First-principles data

compound  symmetry  functional  volume per atom [Å³/atom]
FeRb2Se2  Ibam, No. 72  PET-OMat-S (machine-learned potential)  33